Calculated properties

Within transition-state theory with Eckart tunneling on ωB97M-V//ωB97X-D3(BJ), the gas-phase formation of BBr2OCHO and HBr from BBr3 and HCOOH by protonolysis (remark: this method missed its lab check on rates; overstated, as the saddle lies below the reactants) is found to have a log10 of the reaction probability per collision (100 °C, high-pressure limit) of -3.7, a log10 of the reaction probability per collision (200 °C, high-pressure limit) of -4.0, a log10 of the reaction probability per collision (300 °C, high-pressure limit) of -4.2 and a log10 of the reaction probability per collision (400 °C, high-pressure limit) of -4.3.
The reaction RuO4 → RuO3* + O* at a full inhibitor layer of isopropanol (bound by iPrOH → C3H7O* + ½ H2; 5.0 per nm²), less one molecule per cell, on clean TiN(100) (1.78 nm² cell, gas at 10 Pa) was studied in transition-state theory on optB88-vdW//r²SCAN+rVV10 (remark: not checked against measurements; from a constrained structure, not a true saddle; its electronic state is in doubt; with estimated vibrations), where its log10 of the reaction probability per collision (250 °C) equals 0.0.
The reaction N-H* + Hf(NMe2)4 → N-Hf(NMe2)3* + HNMe2 (Hf(NMe2)4 = tetrakis(dimethylamido)hafnium) on a-Si3N4 with an areal density of 4.3 per nm² for NH2 and 4.3 per nm² for NH (1.16 nm² cell, gas at 10 Pa) was studied in transition-state theory on r²SCAN+rVV10 (remark: this method missed its lab check on sticking probabilities; crowded by its periodic images; its edge-sharing tetrahedra may be unusually reactive; one patch of a glass that a learned potential made; the slab has a lower form), where its log10 of the reaction probability per collision (250 °C) equals -2.3.
Within transition-state theory with Eckart tunneling on ωB97M-V//ωB97X-D3(BJ), the gas-phase protolysis RhCl3 + N2H4 → Rh(NH2NH)Cl2 + HCl (remark: this method missed its lab check on rates; in ωB97M-V at 300 °C it's limited by collisions, so only an upper bound; a ground state's spin is unsure; overstated, as the saddle lies below the reactants) is found to have a log10 of the reaction probability per collision (100 °C, high-pressure limit) of 0.0, a log10 of the reaction probability per collision (200 °C, high-pressure limit) of 0.0, a log10 of the reaction probability per collision (300 °C, high-pressure limit) of 0.0 and a log10 of the reaction probability per collision (400 °C, high-pressure limit) of 0.0.
Within transition-state theory on optB88-vdW//r²SCAN+rVV10, the reaction Mo(C6H6)2 → C12H11Mo* + H* (by C-H scission) at a full inhibitor layer of bis(dimethylamino)dimethylsilane (bound by SiMe2(NMe2)2 → SiC6H17N2* + ½ H2; 2.0 per nm²), less one molecule per cell, on Mo (110), bare (1.54 nm² cell, gas at 10 Pa) (remark: not checked against measurements; a structure isn't fully relaxed; an unconfirmed saddle; its electronic state is in doubt; the inhibitors move aside, over an unknown barrier; with estimated vibrations) is found to have a log10 of the reaction probability per collision (250 °C) of 0.0.
The reaction O-H* + Ru(EtCp)2 → O-Ru(EtCp)* + EtCpH (Ru(EtCp)2 = bis(ethylcyclopentadienyl)ruthenium) at a full inhibitor layer of bis(dimethylamino)dimethylsilane (bound by SiMe2(NMe2)2 + H* → SiC4H12N* + C2H7N; 2.0 per nm²) on a-TiO2 slab with 4.1 surface OH per nm² (1.46 nm² cell, gas at 10 Pa) was studied in transition-state theory on HSE06-D3(BJ)//r²SCAN+rVV10 (remark: not checked against measurements; no saddle was found; one patch of a glass that a learned potential made; the products lie above the transition state; with estimated vibrations), where its log10 of the reaction probability per collision (250 °C) equals -19.4.
Within transition-state theory with Eckart tunneling on ωB97M-V//ωB97X-D3(BJ), the MoO2F2 + SiH3N(CH3)2 → MoO2(N(CH3)2)F + SiH3F metathesis in the gas phase (remark: not checked against measurements; overstated, as the saddle lies below the reactants) is found to have a log10 of the reaction probability per collision (100 °C, high-pressure limit) of -3.1, a log10 of the reaction probability per collision (200 °C, high-pressure limit) of -3.8, a log10 of the reaction probability per collision (300 °C, high-pressure limit) of -4.3 and a log10 of the reaction probability per collision (400 °C, high-pressure limit) of -4.6.
The reaction MoCl5 → MoCl4* + Cl* at a full inhibitor layer of aniline (bound by aniline → C6H6N* + H*; 2.7 per nm²), less one molecule per cell, on clean NiSi(010) (Pnma setting, b the shortest axis) (1.13 nm² cell, gas at 10 Pa) was studied in transition-state theory on optB88-vdW//r²SCAN+rVV10 (remark: not checked against measurements; an upper limit; the slab has a lower form; with estimated vibrations), where its log10 of the reaction probability per collision (400 °C) equals 0.0.
the gas-phase abstraction Co(tmeda)Cl2 + SiH3 → Co(tmeda)Cl + SiH3Cl (tmeda: tetramethylethylenediamine) was studied in transition-state theory with Eckart tunneling on ωB97M-V//ωB97X-D3(BJ) (remark: not checked against measurements; in ωB97M-V at 300 °C it's limited by collisions, so only an upper bound; overstated, as the saddle lies below the reactants), where its log10 of the reaction probability per collision (100 °C, high-pressure limit) equals 0.0, its log10 of the reaction probability per collision (200 °C, high-pressure limit) equals 0.0, its log10 of the reaction probability per collision (300 °C, high-pressure limit) equals -0.2 and its log10 of the reaction probability per collision (400 °C, high-pressure limit) equals -0.6.
Within transition-state theory on rev-vdW-DF2//r²SCAN+rVV10, the reaction Mo(CO)6 → Mo(CO)5* + CO* at a full inhibitor layer of benzenethiol (bound by PhSH → C6H5* + S* + ½ H2; 2.0 per nm²), less one molecule per cell, on W (110), bare (1.48 nm² cell, gas at 10 Pa) (remark: not checked against measurements; an upper limit; with estimated vibrations) is found to have a log10 of the reaction probability per collision (250 °C) of 0.0.
Within transition-state theory on optB88-vdW//r²SCAN+rVV10, the reaction Mo(C6H6)2 → Mo(C6H6)* + C6H6 on 2×1-reconstructed Si(100) with both atoms of each dimer terminated by one H apiece (1.18 nm² cell, gas at 10 Pa) (remark: r2SCAN+rVV10 missed its lab check on sticking probabilities; a lower path may exist; a structure isn't fully relaxed; other bonds change too; the saddle covers only part of the step) is found to have a log10 of the reaction probability per collision (250 °C) of -11.7.
the gas-phase reaction CH3CH2OH + cyclo[CH2SiH2CH2SiH2] → CH3CH2OSiH2CH2SiH2CH3 (second reactant: a molecular model of a carbosilane ring of two Si; surface modeled: a low-k organosilicate) was studied in transition-state theory with Eckart tunneling on ωB97M-V//ωB97X-D3(BJ) (remark: not checked against measurements), where its log10 of the reaction probability per collision (100 °C, high-pressure limit) equals -20.3, its log10 of the reaction probability per collision (200 °C, high-pressure limit) equals -17.1, its log10 of the reaction probability per collision (300 °C, high-pressure limit) equals -15.1 and its log10 of the reaction probability per collision (400 °C, high-pressure limit) equals -13.6.